## ordered Mg0.5Hg0.5Te0.5Se0.5 (space group Pm)
LMBJ results
hole mass (harmonic mean over directions): 0.552 m_e

## Sc2HfZn6 (space group P6/mmm)
PET-OMAD-S (machine-learned potential) results
elastic constant C44: 50.83 GPa
Poisson's ratio (Hill average): 0.250
longitudinal speed of sound in a polycrystal: 4.686 km/s
transverse speed of sound in a polycrystal: 2.704 km/s
elastic Debye temperature: 351.5 K

## HfAlC2 (space group P4/mmm), (110)-oriented surface, 13.5 Å slab
r2SCAN results
work function: 4.32 eV

## ZnAl (space group P4/nmm), (100)-oriented surface, 12.7 Å slab
PET-OMat-S (machine-learned potential) results
surface energy: 0.86 J/m²